tetragonal BaPdF4 (No. 127) (element: F) was studied in r2SCAN-L, where its site-averaged ¹⁹F isotropic magnetic shielding equals 543 ppm and its range of ¹⁹F NMR shieldings across sites equals 0 ppm.